Simulation summary

formula; symmetry; case; observed; method; remark; result
magnesium indium nitride (MgIn2N2); R-3m, #166; -; -; HSE06; -; "birefringence at 248 nm from the HSE06 band structure 0.494; n(248 nm, HSE06) 2.66"
Cd2Zn2TeS3; C2, #5; -; -; r2SCAN+rVV10; -; bulk elastic modulus 64 GPa
hexagonal magnesium diboride; -; -; -; G0W0@r2SCAN; -; "excited-electron lifetime at 2 eV from one-shot GW 6.8 fs; G₀W₀ IMFP for 2 eV electrons 9.1 nm; G₀W₀ IMFP for 5 eV electrons 2.6 nm; inelastic lifetime τ of 2 eV holes in the G0W0 approximation 4.6 fs; G0W0 hole inelastic mean free path at 2 eV 3.9 nm"
gallium molybdenum oxide (GaMoO4); I4_1md, #109; -; -; r2SCAN+U; -; "ρ_calc 5.99 g/cm³; energy relative to competing phases 20 meV/atom"
Fe2Ga2Sb2O9; Pbam, #55; -; -; r2SCAN+U; -; "maximum magnetic moment on an individual atom 3.97 Bohr magnetons; magnetisation μ0M 0.00 T; lowest energy among non-FM spin configurations, referenced to FM -15 meV per magnetic atom"
Ag3Ga3SiSe8; P-4, #81; -; -; HSE06; -; "theoretical minimum direct band gap 2.04 eV; ρ_calc 5.19 g/cm³; energy relative to competing phases 6 meV/atom"
lithium tantalum boride (LiTa3B8); P6/mmm, #191; -; -; r2SCAN; -; volume per atom 9.2 Å³ per atom
zinc-blende mercury(II) selenide; -; -; density = 8.25 g/cm³ (300 K); PBEsol; -; "ρ_calc 8.05 g/cm³; energy relative to competing phases -150 meV/atom; total DOS at the Fermi energy 0.01 per eV per atom"
InSbSe3; P21/m; -; -; Boltzmann equation in r2SCAN+rVV10; -; "relative coherence contribution to the lattice thermal conductivity at 300 K (BTE, r2SCAN) 26.99 %; anisotropy factor κ_lat(max)/κ_lat(min) at T = 300 K from the BTE with the r2SCAN meta-GGA 2.12; κ_lat along the lowest-conductivity axis (T = 300 K, BTE, r²SCAN) 0.64 W/mK; r2SCAN Boltzmann-equation mean phonon linewidth relative to frequency at 300 K 6.58 %; average lattice thermal conductivity at 300 K from the Boltzmann transport equation with r2SCAN 1.03 W/mK"
chalcopyrite MgSnP2; -; -; -; HSE06; -; theoretical bandgap 2.13 eV
chalcopyrite BeSiAs2; I-42d; -; -; r2SCAN+rVV10; -; volume per atom 18.8 Å³ per atom
BeZnGe2As4; I-42m, #121; -; -; Boltzmann equation in r2SCAN+rVV10; without scattering by electrons; "anisotropy factor κ_lat(max)/κ_lat(min) at T = 300 K from the BTE with the r2SCAN meta-GGA 1.31; κ_lat along the lowest-conductivity axis (T = 300 K, BTE, r²SCAN) 24.99 W/mK; mean phonon thermal conductivity κph at 300 K calculated using r2SCAN with van der Waals corrections 30.2 W/mK"
Fe2Co2Al7 intermetallic; C2/m, #12; -; -; r2SCAN; -; theoretical bandgap 0.00 eV
lithium copper vanadium oxide (Li3CuV4O12); C2, #5; -; -; r2SCAN+rVV10; -; bulk elastic modulus 40 GPa
BaIn2Pb6 intermetallic; Immm, #71; -; -; r2SCAN; -; magnetic moment per atom 0.00 Bohr magnetons per atom
BiSbTe3; P2_1/m, #11; temperature: 300; BiSbTe3 (R-3m): thermal conductivity = 0.6 W/(m K) (single crystal, in the basal plane, 298 K, lattice part, p-type); r2SCAN+rVV10; -; "r2SCAN Boltzmann-transport lattice thermal conductivity κl along the best-conducting direction at 300 K 1.88 W/mK; isotopically pure average lattice thermal conductivity at 300 K (r2SCAN, BTE) 1.34 W/mK; four-phonon scattering fraction for heat-carrying modes at 300 K from the Boltzmann transport equation with r2SCAN 7.2 %; MFP below which phonons contribute 50% of κ_lat at 300 K (r²SCAN, BTE) 29.7 nm; κph,a (300 K, r2SCAN BTE) 1.58 W/mK; lattice contribution to the thermal conductivity along b at 300 K (Boltzmann transport, r2SCAN meta-GGA) 1.88 W/mK"